Crystal	Space group	System	Method	Result
Nb$_3$Ru	Fm$\bar{3}$m	-	SCAN+rVV10	N(E) within ~0.2 eV of E$_F$ 0.538 states/eV per atom; average Fermi velocity 5.425 10⁵ m/s; E − E(P4/mmm) 11.94 meV per atom
IrCuAl2	Cmme	-	r2SCAN+D3(BJ)	N(E) within ~0.2 eV of E$_F$ 0.070 states/eV per atom
BaAg3Si	R3m	-	DFT-HSE06	N(E) within ~0.2 eV of E$_F$ 0.315 states/eV per atom
ZnAgIn	P4/nmm	on the lattice of AuAgIn	N12	N(E) within ~0.2 eV of E$_F$ 0.252 states/eV per atom
Sc$_4$NSe$_3$	Cmmm	-	DFT (LDA)	N(E) within ~0.2 eV of E$_F$ 0.425 states/eV per atom
Hf4SeS	P-6m2	-	DFT-PBEsol	N(E) within ~0.2 eV of E$_F$ 0.449 states/eV per atom; shear modulus (VRH average) 77.94 GPa; E$_{Hill}$ 196.0 GPa; elastic modulus C$_{11}$ 202.6 GPa; elastic modulus C$_{12}$ 83.25 GPa; elastic modulus C$_{13}$ 93.81 GPa
IrRhHgGa	F$\bar{4}$3m	-	vdW-DF2	N(E) within ~0.2 eV of E$_F$ 0.456 states/eV per atom; average Fermi velocity 5.332 10⁵ m/s; elastic modulus C$_{11}$ 151.8 GPa; elastic modulus C$_{12}$ 107.8 GPa; elastic modulus C$_{44}$ -41.77 GPa
WTi$_3$	Cmmm	-	rev-vdW-DF2	N(E) within ~0.2 eV of E$_F$ 1.881 states/eV per atom; average Fermi velocity 2.342 10⁵ m/s
B2 MgY	-	-	DFT-r2SCAN	N(E) within ~0.2 eV of E$_F$ 1.178 states/eV per atom; average Fermi velocity 3.371 10⁵ m/s
Zr3Ag2AuAl3	P-62m	-	DFT-PBEsol	N(E) within ~0.2 eV of E$_F$ 0.615 states/eV per atom; shear modulus (VRH average) 46.40 GPa; E$_{Hill}$ 124.0 GPa; elastic modulus C$_{11}$ 192.4 GPa; elastic modulus C$_{12}$ 86.16 GPa; elastic modulus C$_{13}$ 114.5 GPa
Ba2CuSi	R3m	-	DFT-HSE06	N(E) within ~0.2 eV of E$_F$ 0.340 states/eV per atom; average Fermi velocity 4.176 10⁵ m/s; shear modulus (VRH average) 7.07 GPa; E$_{Hill}$ 18.55 GPa; elastic modulus C$_{11}$ 51.32 GPa; elastic modulus C$_{12}$ 10.97 GPa
IrAl	P3m1	on the lattice of NiAl	DFT-PBEsol	N(E) within ~0.2 eV of E$_F$ 0.538 states/eV per atom; ħω_p (directional average) 5.526 eV; free-carrier plasma energy in the ab plane 6.087 eV; intraband plasma energy for polarisation parallel to the c axis 4.184 eV; orientationally averaged ρλ figure of merit 9.350 10⁻¹⁶ Ω m²; ρλ figure of merit for basal-plane transport 7.687 10⁻¹⁶ Ω m²